DFT results

[HSE06] Cu(IO3)2 (cupric iodate) (P2_1/m, No. 11), (001) slab, top layer 2 O, then I, from the bulk band edges: E_vac − E_VBM = 7.28 eV
[r2SCAN] In3Ru (P4_2/mnm, No. 136), neutral Ru vacancy (VRu), Ru-rich: total moment difference (final − initial) = 0.0 μB
[r2SCAN] Ba2CuO3(001) surface (Immm, No. 71), top layer BaO, then CuO: outward displacement of the outermost Ba atoms relative to the slab centre = 0.01 Å, outward displacement of the outermost O atoms relative to the slab centre = -0.03 Å
[r2SCAN] Ti4BN2 (Cmcm), dilute Ag solute (remark: it replaces B): ΔH_soln (at solute saturation) = 1.94 eV, solute-induced volume change = 13.1 Å³ per solute atom
[r2SCAN] Al2Ge2Sr3(011) surface (Immm, No. 71), top layer half a layer of Sr, then Sr and Ge: E_surf = 0.89 J/m2
[r2SCAN] HfNZr4 (C2/c, No. 15), single Hf ↔ Zr site swap, charge: 0: energy required to interchange two atoms on nearby lattice sites = -0.04 eV
[r2SCAN with HSE06 band edges] O4SnTi (Cm, No. 8), Cl atom occupying an O lattice site (ClO), site 2a at 0.12 0 0.78, in the growth that favours it most (remark: further charges may be stable): energy of formation for net charge +1 with the electron chemical potential at the VBM = -1.08 eV
[r2SCAN+rVV10] Te8V5(001) surface (C2/m, No. 12), top layer Te, then 2 Te: vacuum work function = 5.35 eV